r2SCAN+rVV10 gives the reaction Si-O + NH3 → Si-NH2 + H-O of one molecule with one Si-O bond in BPSG with an atomic ratio B:P:Si = 3:2:14 (modeled as Si28B6P4O75) (at one 1.63 Å bond picked for a low transition state, with the attacked Si bonded to 4 O, and the leaving O to 1 P and 1 Si at an angle of 151° to the bond, before the molecule comes) (remark: the glass is a bond-switching model) a Bader charge of the attacked Si of 3.27 e and a Bader charge of the leaving O of -1.60 e.
LC-ωPBE-D3(BJ)/SMD//B3LYP-D4 with no outer waters predicts that the aqueous conversion of [MoO2(OH)2(H2O)] (distorted trigonal bipyramidal, singlet) to [MoO2(OH)2(H2O)2] (octahedral, singlet) (balanced with H2O(l)) (remark: not checked against measurements) has a standard Gibbs energy change at 25 °C of 12.9 kJ/mol.
transition-state theory on r2SCAN+rVV10 gives the reaction Si-CH3 + NH3 → Si-NH2 + CH4 of one molecule with one Si-CH3 bond in amorphous Si36N22C28H54 (SiCN:H, [H] = 39 at.%) (site selected for a low-lying product state, Si–C distance 1.85 Å, first shell of 2 N and 2 C for the attacked Si, 3 H and 1 Si for the leaving C, Si–C–neighbor angles 108°, 110°, 114°) (remark: not checked against measurements; the glass is a bond-switching model; no tunnelling or back reaction) a log10 of the prefactor in s⁻¹ (including the zero-point term, 25 °C) of 13.6, a log10 of the rate constant in s⁻¹ (once the molecule is beside the bond, 400 °C) of -15.3, a log10 of the rate per bond in s⁻¹ (in equilibrium with the gas at 1 bar, 400 °C) of -20.5, a log10 of the prefactor in s⁻¹ (including the zero-point term, 400 °C) of 12.5, a log10 of the rate constant in s⁻¹ (once the molecule is beside the bond, 900 °C) of -3.8 and a log10 of the rate per bond in s⁻¹ (in equilibrium with the gas at 1 bar, 900 °C) of -9.6.
PBE0-D3(BJ)//ωB97X-D3(BJ) gives the gas-phase dissociative electron attachment e⁻ + Nb(NtBu)H → NbH⁻ + NtBu (remark: not checked against measurements; a ground state's spin is unsure) a thermochemical threshold energy at 0 K of 4.70 eV.
r2SCAN+rVV10//rev-vdW-DF2 gives RuI3(a) → RuI2(a) + I(a) on the Ru(0001) facet (remark: this method puts whole depositions too far uphill) a reaction energy (each species adsorbed separately) of -0.28 eV.
r2SCAN+rVV10 predicts that the reaction Si-N + H2 → Si-H + H-N of one molecule with one Si-N bond in amorphous SiOCN with 11% H (modelled as Si40O40N18C10H14) (at one 1.73 Å bond picked as typical, with the attacked Si bonded to 2 O, 1 N and 1 C, and the leaving N to 3 Si at angles of 116° and 118° to the bond) (remark: the glass is a bond-switching model; the attacked bond doesn't fully break) has a zero-point correction to the transition-state energy (relative to the free gas and the empty glass) of 0.14 eV and a zero-point correction to the reaction energy (from the free gas and the empty glass) of 0.30 eV.
HSE06 on r2SCAN geometries gives an O atom (bonded to 2 In and 1 Ga; 2.94 Å from the defect) at an O vacancy (charge +2; the missing O was bonded to 2 In and 1 Zn; nearest metals In at 2.1 Å, Zn at 2.2 Å, In at 2.6 Å, In at 3.3 Å and In at 3.4 Å) in amorphous In-Ga-Zn-O (In:Ga:Zn = 10:1:1) (remark: such values missed their lab check; a learned potential made the glass) a quadrupole coupling C_Q of ¹⁷O of 4.60 MHz.
RPBE-D3//r2SCAN+rVV10 gives AlMe2Cl adsorbed on fluorinated β-Ga2O3(010), with 2.9 terminal F and 8.7 bridging F per nm² (coverage 0.73 per nm², reacted: split into AlCH3 (on F and O), CH3 (on Ga) and Cl (on Ga), 1 Al-C and 1 Al-Cl bonds opened) (remark: not checked against measurements; counts from the monomer, though the vapour can be largely dimers; the surface is metastable, as it has a lower form; other products may be lower) a reactive adsorption energy from the gas (negative if exothermic) of -2.74 eV.
r2SCAN on HSE06 geometries predicts that the Cr_Si defect in 4H-SiC (4H polytype, charge +1, spin 1/2, on the hexagonal site of Si, about C1 symmetry, nucleus: Si with 4 C at 1.87 to 1.91 Å, 3.1 Å from the atom with the most spin, the lower in isotropic coupling's size of 2 such) (remark: the isotropic part lacks core polarization) has an isotropic ²⁹Si hyperfine coupling a of -13.6 MHz and an axial ²⁹Si hyperfine coupling b (A∥ = a + 2b) of -1.17 MHz.
B3LYP-D4/C-PCM predicts that the aqueous cleavage of the Si-H bond of Si(OSiH3)3-H (a cluster model of silicon's native oxide) by water (helped by HF) (3 further explicit waters, etchant at 1 mol/L, associative path) (remark: this method missed its lab check) has a Gibbs energy rise at 25 °C (between the two points that set ωB97M-V's barrier) of 130.7 kJ/mol.
PBEsol ΔSCF on r2SCAN geometries predicts that the Mg_Ga–O_N complex in wurtzite GaN [P63mc] (charge 0, atom: O with 3 Ga at 1.99 to 2.00 Å and 1 Mg at 2.05 Å, part of the defect) (remark: such values missed their lab check) has a core-level O 1s binding-energy shift (relative to O on N's site at charge +1) of -0.57 eV.
HSE06 on r2SCAN geometries gives an O atom (bonded to 2 In, 1 Ga and 1 Zn; 2.63 Å from the defect) at interstitial H (charge +1; as a hydroxyl; nearest metals Zn at 2.4 Å, In at 2.6 Å, Zn at 2.6 Å, Zn at 2.8 Å and In at 2.9 Å) in low-density non-crystalline InGaZnO4 (mass density 5.24 g/cm³) (remark: such values missed their lab check; a learned potential made the glass) a quadrupole coupling C_Q of ¹⁷O of 3.34 MHz.
ωB97M-V//ωB97X-D3(BJ) predicts that the gas-phase dissociative ionization e⁻ + NiCl2(NHMe2) → NiCl2⁺ + HNMe2 + 2 e⁻ (remark: not checked against measurements; a ground state's spin is unsure; spin-contaminated) has a thermochemical threshold energy at 0 K of 12.81 eV.
RPA@PBEsol//r2SCAN+rVV10 gives the reaction 1/2 Cl2(g) → Cl(surface) on Cl-saturated Si(111) (one Cl bonded to each top Si atom) after 5.2 Cl per nm² has been adsorbed (periodic surface cell, 1.15 nm² in area) (remark: r2SCAN+rVV10 missed its lab check on metals; a rebuilt layer, which a real surface needn't reach) a mean reaction energy (from zero up to this coverage) of -0.97 eV.
r2SCAN-D4/SMD//B3LYP-D4 predicts that Si–Si bond breaking by HF attack on SiH2(SiH3)-SiH3 in water (cluster model for Si) (no further explicit waters, etchant at 1 mol/L, direct path with no adduct) (remark: this method missed its lab check) has a Gibbs energy barrier at 25 °C (largest rise from the reactants or any minimum reached first) of 174.6 kJ/mol and a log10 of the Eyring rate per bond in s⁻¹ (25 °C, 1 mol/L of etchant) of -17.8.
rev-vdW-DF2//r2SCAN+rVV10 predicts that the etch step (*O)2Si(CH3)2 + HF(g) + H2O(g) → (*O)SiF(CH3)2 + *OH + H2O(g) (HF breaking the Si-O back bond, with H2O as the proton's relay) on non-crystalline SiO2 carrying 4.1 Si-CH3 moieties per nm² (at the Si atom initially bonded to two O (1.64, 1.65 Å) and two C (1.84, 1.85 Å), 1.65 Å bond cleaved, 1.45 nm² surface cell) (remark: not checked against measurements; one patch of a glass that a learned potential made; one site of one small amorphous model) has a reaction energy (from the separated reactants to the separated products, at the best site found) of -1.27 eV.
rev-vdW-DF2 gives an ordered monolayer of the sulfonic acid C12H26O3S (R-SO3H → RSO3* + H*, R = dodecyl, H* on a surface anion) on bare α-Al2O3(0001) slab (molecules packed at 5.11 per nm², 1 to a cell) a number of gauche bonds in the tails of 0 per cell, a mean number of bonds to the surface of 2 per molecule and a mean bond length from the molecule's O to the surface's Al of 1.99 Å.
r2SCAN+rVV10 gives tBuNH2 adsorbed on bare Mo(110) (molecular adsorbate, areal density 0.89 nm⁻²) (remark: this method missed its lab check) an adsorption energy (negative if bound) of -1.49 eV.
PBE0-D3(BJ)//ωB97X-D3(BJ) gives F⁺ fragment ion production via e⁻ + NbOF3 → NbOF2 + F⁺ + 2e⁻ in the gas phase (remark: not checked against measurements) a thermochemical threshold energy at 0 K of 23.54 eV.
ωB97M-V/SMD//B3LYP-D4 predicts that the aqueous cleavage of the Si-H bond of Si-H on the dimer of a nine-atom cage cut from Si(100) and capped with H (a cluster model of silicon) by water (3 additional explicit water molecules, pure water, associative mechanism) (remark: this method missed its lab check) has an electronic energy of the reactant complex relative to the separated reactants of -21.6 kJ/mol, an electronic energy of the first transition state relative to the separated reactants (Si-O forms and 2 H transfers) of 71.3 kJ/mol, an electronic energy of the intermediate relative to the separated reactants (adduct) of 69.5 kJ/mol, an electronic energy of the second transition state relative to the separated reactants (Si-H breaks and 2 H transfers) of 100.9 kJ/mol and an electronic energy of the product complex relative to the separated reactants of -43.5 kJ/mol.
optB88-vdW//rev-vdW-DF2 gives the elementary step CH3CH* → CH3* + CH* on Al-terminated γ-phase TiAl(110) (remark: the same calculation in rev-vdW-DF2 missed its lab check) an activation barrier from the adsorbed reactant of 1.38 eV.
transition-state theory on RPBE//r2SCAN+rVV10 predicts that the reaction N (adatom) + Si (top layer) → N (top layer) + Si (adatom) (an adatom's exchange into the top layer) on clean silicon (001) surface with a 2×1 reconstruction (slab model with a 2.36 nm² lateral cell) (remark: not checked against measurements; a bare dimer is flat rather than buckled in some state; its electronic state is in doubt) has a log10 of the rate constant of crossing the barrier in s⁻¹ (400 °C) of 6.3, a log10 of the rate constant of crossing the barrier in s⁻¹ (600 °C) of 7.9, a log10 of the rate constant of crossing the barrier in s⁻¹ (800 °C) of 8.8 and a log10 of the rate constant of crossing the barrier in s⁻¹ (1000 °C) of 9.5.
rev-vdW-DF2 with HSE06 band edges gives interstitial Cr in α-GeSe [Pnma] (with the pure elements as reservoirs) (remark: a lower state may be missing; not checked against measurements) a formation energy with Fermi level in mid gap of 1.51 eV and a most stable charge with Fermi level in mid gap of 1 e.
harmonic transition-state theory on optB88-vdW//rev-vdW-DF2 gives breakdown of Rh(C2H4)Cl2 already adsorbed on Al/Rh-terminated RhAl(110) into RhCl2* and C2H4* (remark: the same calculation in rev-vdW-DF2 missed its lab check on barriers; DFT didn't follow the whole path) a log10 of the forward rate constant in s⁻¹ (200 °C) of 7.8, a log10 of the forward rate constant in s⁻¹ (300 °C) of 8.8, a log10 of the forward rate constant in s⁻¹ (400 °C) of 9.5 and a log10 of the backward rate constant in s⁻¹ (300 °C, per site at unit coverages) of 5.6.
r2SCAN + defect scattering theory predicts that Al3Zr [Pm-3m] (remark: not checked against measurements; this defect holds the excess only below a site fraction of about 4e-04 at 400 °C) has a residual resistivity per at.% of excess Zr (dilute limit, with Al vacancy as the compensating defect) of 20.8 μΩ cm.
PBE0-D3(BJ) on r2SCAN+rVV10 geometries gives the reaction B-C + NH3 → B-NH2 + H-C of one molecule with one B-C bond in amorphous Si28B24N54C8H10 cell representing SiBCN with 8 at.% H (one representative bond, d(B–C) = 1.57 Å, attacked B bound to 2 N + 1 C, leaving C to 2 B + 2 Si, angles to the bond at C = 108°, 113°, 114°) (remark: barely checked against measurements; the glass is a bond-switching model; this glass's gap and easiest reactions may be those of defects; probably about 0.2 eV too low, to judge by coupled cluster on molecules) a transition-state energy (relative to the free gas and the empty glass) of 1.60 eV and an activation barrier (from the molecule's lowest state beside the bond) of 2.15 eV.
r2SCAN+rVV10 predicts that rocksalt-structured GaN with 8.33% of its cation sites taken by Mg and 8.33% by Zr (zero pressure, one Ga40Mg4Zr4N48 SQS) has an effective coordination number of Ga of 5.9, a mean bond length of Ga of 2.115 Å, an effective coordination number of Zr of 5.9, a mean bond length of Zr of 2.181 Å, an effective coordination number of Mg of 5.9 and a mean bond length of Mg of 2.189 Å.
optB88-vdW//PBE0-D3(BJ) predicts that the gas-phase reaction Al(CH3O)Cl2 → AlHCl2 + HCHO (remark: not checked against measurements) has a reaction enthalpy at 298 K of 200.7 kJ/mol.
r2SCAN on HSE06 geometries gives the Al_Hf–N_O complex in baddeleyite-type HfO2 (charge -1, spin 1/2, on the O site with 3 Hf at a mean 2.08 Å, about C1 symmetry, nucleus: O with 1 Al at 1.85 Å and 2 Hf at 2.02 to 2.12 Å, 2.73 Å from the atom with the most spin) (remark: this charge is never the stable one) a quadrupole coupling eQVzz/h of ¹⁷O of -0.82 MHz and a net spin on the atom (in its Voronoi cell) of 0.019 electrons.
RPBE//rev-vdW-DF2 predicts that CH2CHCCHCHCHC(a) → CHCHCCHCHCHC(a) + H(a) on the Rh(111) facet (remark: not checked against measurements) has a reaction energy (each species adsorbed separately) of -0.02 eV.
PBEsol predicts that a random distribution of niobium vacancies in hexagonal NbSi2 [P6222] (10% of Nb sites, equivalent to 3.2 per 100 total lattice sites) has a root-mean-square displacement of the atoms from their lattice sites of 0.07 Å and a largest principal strain against the perfect crystal at equal volume (in any cell, uncertain by up to 2 points) of 0.4 %.
optB88-vdW//rev-vdW-DF2 predicts that Ir atom adsorbed on IrSi(011), Si-terminated, in the setting with b < a < c (remark: the same calculation in rev-vdW-DF2 missed its lab check) has a formation energy (against Ir(s)) of 1.10 eV.